First-principles data

orthorhombic AgTi2Zr2 (Cmmm)
functional: r²SCAN+SOC
computed band gap: 0.00 eV

tetragonal WRbCsO4 (I-4)
functional: LDA
computed band gap: 4.37 eV